{"formula": "beta-gallium oxide", "case": "complex formed by Ca at the Ga position and interstitial Ga (Ca_{Ga}–Ga_{i}), lowest-energy configuration for each charge state", "xc": "DD-r2SCAN", "remark": "not checked against measurements", "(2+/0) charge transition level above the VBM [eV]": 4.89, "pressure coefficient of the (+2/0) transition level relative to the valence band maximum [meV/GPa]": 41, "linear pressure coefficient of E_CBM − ε(+2/0) [meV/GPa]": 4}
{"formula": "interstitial-type O defect near the boundary of non-crystalline ZrO2 on non-crystalline Al2O3", "case": "located 5.3 Å inside the amorphous ZrO2 layer from interface 1, coordinated by 1 O + 2 Zr at charge +2 and by 3 Zr at charge -2", "xc": "HSE06 hybrid DFT", "remark": "one site in one model; a metastable level; the glass itself may hold the carrier; not converged with the cell's size; its depth differs with its charge; this method missed its lab check", "thermodynamic charge-state transition energy (-1/-2) measured from the valence band top of amorphous ZrO2 [eV]": 0.92, "energy from the -1/-2 transition level up to the amorphous ZrO2 CBM [eV]": 4.15, "thermodynamic charge-state transition energy (-1/-2) measured from the valence band top of amorphous Al2O3 [eV]": 0.94, "energy from the -1/-2 transition level up to the amorphous Al2O3 CBM [eV]": 4.50}
{"formula": "amorphous InGaZnO_x (In/Ga/Zn molar ratio 10/1/1)", "case": "Ga atom (bonded to 4 O; to 5 O without the defect; 3.58 Å from the defect) at interstitial H (charge -1; as H on metal; nearest metals In at 1.8 Å, Zn at 2.2 Å, In at 2.8 Å, In at 3.2 Å and In at 3.2 Å)", "xc": "r2SCAN meta-GGA", "remark": "such values missed their lab check; a learned potential made the glass; usually not the lowest form at this charge; includes a lasting rearrangement of the glass", "⁷¹Ga quadrupolar coupling constant C_Q [MHz]": 21.5, "quadrupolar asymmetry parameter η_Q": 0.26}
{"formula": "Mo/1T-PtSe2 monolayer (single adatom)", "xc": "GGA-PBEsol", "remark": "the same calculation in r2SCAN+rVV10 missed its lab check on metal adatoms; the adatom is metastable, as it's lower once it enters or rearranges the surface", "energy of adsorption from the free atom (negative for stable adsorption) [eV]": -3.567}